Calculated properties

compound, case, functional, remark, result
Rh(100) with one top-layer Rh atom replaced by As, -, rev-vdW-DF2, -, As height above the topmost atoms of the clean surface 0.04 Å; displacement Δr of As from its nominal lattice site 0.04 Å; shortest As–Rh distance 2.67 Å; net Bader charge of As 0.09 e; greatest distance moved by a host atom 0.02 Å
Ru(10-10) with one top-layer Ru atom replaced by As, -, rev-vdW-DF2, -, As height above the topmost atoms of the clean surface 0.04 Å; displacement Δr of As from its nominal lattice site 0.04 Å; shortest As–Ru distance 2.63 Å; net Bader charge of As -0.15 e; greatest distance moved by a host atom 0.10 Å
As in place of one Co atom in the top plane of the ferromagnetic Co(0001) surface, -, rev-vdW-DF2, -, As height above the topmost atoms of the clean surface 0.26 Å; displacement Δr of As from its nominal lattice site 0.26 Å; shortest As–Co distance 2.52 Å; net Bader charge of As -0.34 e; change in the slab's magnetic moment -2.2 μB; greatest distance moved by a host atom 0.04 Å
one As atom filling a single Ni vacancy 0.7 Å beneath the Si-terminated (111) facet of NiSi2, As moves off-site on relaxation, rev-vdW-DF2, -, As height above the topmost atoms of the clean surface 1.44 Å; displacement Δr of As from its nominal lattice site 2.16 Å; shortest As–Si distance 2.50 Å; net Bader charge of As -0.38 e; greatest distance moved by a host atom 0.18 Å
As substituting for one Si atom in the outermost atomic layer of Si-terminated IrSi(011), indexed with b < a < c, rev-vdW-DF2, -, As height above the topmost atoms of the clean surface 0.42 Å; displacement Δr of As from its nominal lattice site 0.42 Å; shortest As–Ir distance 2.55 Å; shortest As–Si distance 2.78 Å; net Bader charge of As 0.17 e; greatest distance moved by a host atom 0.12 Å
CsCl-type RuSi(110) slab with one As-for-Si substitution 2.1 Å below its Ru/Si-terminated surface, -, rev-vdW-DF2, -, As height above the topmost atoms of the clean surface -2.06 Å; displacement Δr of As from its nominal lattice site 0.05 Å; shortest As–Ru distance 2.44 Å; shortest As–Si distance 2.96 Å; net Bader charge of As 0.19 e; greatest distance moved by a host atom 0.11 Å
As_Al defect 2.2 Å beneath the Al/Rh-terminated (110) surface of RhAl, -, rev-vdW-DF2, -, As height above the topmost atoms of the clean surface -2.12 Å; displacement Δr of As from its nominal lattice site 0.06 Å; shortest As–Rh distance 2.43 Å; net Bader charge of As 0.18 e; greatest distance moved by a host atom 0.17 Å
As in place of one Ti atom 1.0 Å below the Si-terminated C54-TiSi2(111) surface, "axes a < b < c, As relaxes off the site", rev-vdW-DF2, the clean surface is partly reconstructed, As height above the topmost atoms of the clean surface 0.88 Å; displacement Δr of As from its nominal lattice site 1.92 Å; shortest As–Si distance 2.40 Å; net Bader charge of As -0.46 e; greatest distance moved by a host atom 0.51 Å
As substituting for one Mo atom 4.0 Å beneath the stepped Mo(321) surface, -, rev-vdW-DF2, -, As height above the topmost atoms of the clean surface -4.05 Å; displacement Δr of As from its nominal lattice site 0.05 Å; shortest As–Mo distance 2.71 Å; net Bader charge of As -0.66 e; greatest distance moved by a host atom 0.05 Å
one substitutional arsenic atom on the molybdenum sublattice 2.3 Å beneath the Mo/Si-terminated (110) facet of tetragonal-phase MoSi2, As moves off-site on relaxation, rev-vdW-DF2, "metastable, as a structure with a displaced host atom lies lower", As height above the topmost atoms of the clean surface -1.42 Å; displacement Δr of As from its nominal lattice site 0.89 Å; shortest As–Si distance 2.53 Å; shortest As–Mo distance 2.62 Å; net Bader charge of As -0.38 e; greatest distance moved by a host atom 0.74 Å
single As_Si defect 3.1 Å beneath the Si-terminated PtSi(011) surface, indexed with b < a < c, rev-vdW-DF2, -, As height above the topmost atoms of the clean surface -2.99 Å; displacement Δr of As from its nominal lattice site 0.07 Å; shortest As–Pt distance 2.50 Å; shortest As–Si distance 2.97 Å; net Bader charge of As 0.37 e; greatest distance moved by a host atom 0.21 Å
Ir(100) with one top-layer Ir atom replaced by As, As moves off-site on relaxation, rev-vdW-DF2, "the real surface reconstructs, unlike this one", As height above the topmost atoms of the clean surface 1.45 Å; displacement Δr of As from its nominal lattice site 2.35 Å; shortest As–Ir distance 2.43 Å; net Bader charge of As 0.25 e; greatest distance moved by a host atom 0.06 Å
one arsenic atom incorporated in delta-phase Ni2Si at the silicon lattice site 0.6 Å below the (100) surface terminated by nickel, "unit cell with b < a < c, As leaves the site during geometry optimization", rev-vdW-DF2, -, As height above the topmost atoms of the clean surface 0.22 Å; displacement Δr of As from its nominal lattice site 0.83 Å; shortest As–Ni distance 2.29 Å; net Bader charge of As -0.13 e; greatest distance moved by a host atom 0.16 Å
As in place of one Al atom 4.2 Å below the Al/Ni-terminated NiAl(110) surface, -, rev-vdW-DF2, -, As height above the topmost atoms of the clean surface -4.17 Å; displacement Δr of As from its nominal lattice site 0.00 Å; shortest As–Ni distance 2.46 Å; shortest As–Al distance 2.92 Å; net Bader charge of As -0.34 e; greatest distance moved by a host atom 0.07 Å
one As atom filling a single Nb vacancy 1.2 Å beneath the Si-terminated (10-12) facet of NbSi2, As moves off-site on relaxation, rev-vdW-DF2, "metastable, as a structure with a displaced host atom lies lower", As height above the topmost atoms of the clean surface -0.13 Å; displacement Δr of As from its nominal lattice site 1.52 Å; shortest As–Si distance 2.44 Å; shortest As–Nb distance 2.75 Å; net Bader charge of As -0.40 e; greatest distance moved by a host atom 0.91 Å
As in place of one Al atom 2.7 Å below the Al-terminated γ-TiAl(110) surface, indices of the four-atom cell, rev-vdW-DF2, -, As height above the topmost atoms of the clean surface -2.72 Å; displacement Δr of As from its nominal lattice site 0.01 Å; shortest As–Al distance 2.76 Å; shortest As–Ti distance 2.80 Å; net Bader charge of As -1.55 e; greatest distance moved by a host atom 0.08 Å
As in place of one Ir atom 4.4 Å below the Al/Ir-terminated IrAl(110) surface, -, rev-vdW-DF2, -, As height above the topmost atoms of the clean surface -4.21 Å; displacement Δr of As from its nominal lattice site 0.22 Å; shortest As–Al distance 2.65 Å; shortest As–Ir distance 2.82 Å; net Bader charge of As -0.69 e; greatest distance moved by a host atom 0.18 Å
As in place of one Al atom 4.0 Å below the Al-terminated Al3Ti(110) surface, -, rev-vdW-DF2, -, As height above the topmost atoms of the clean surface -3.97 Å; displacement Δr of As from its nominal lattice site 0.01 Å; shortest As–Ti distance 2.57 Å; shortest As–Al distance 2.92 Å; net Bader charge of As -1.32 e; greatest distance moved by a host atom 0.15 Å
As in place of one N atom 2.4 Å below the N-terminated ε-TaN(10-11) surface, -, rev-vdW-DF2, -, As height above the topmost atoms of the clean surface -2.28 Å; displacement Δr of As from its nominal lattice site 0.15 Å; shortest As–Ta distance 2.32 Å; shortest As–N distance 2.73 Å; net Bader charge of As -0.86 e; greatest distance moved by a host atom 0.39 Å
As_Co defect 3.0 Å beneath the Co/Si-terminated (100) surface of CoSi, -, rev-vdW-DF2, "metastable, as a structure with a displaced host atom lies over 1 eV lower", As height above the topmost atoms of the clean surface -2.51 Å; displacement Δr of As from its nominal lattice site 0.56 Å; shortest As–Co distance 2.34 Å; shortest As–Si distance 2.45 Å; net Bader charge of As -0.23 e; greatest distance moved by a host atom 0.71 Å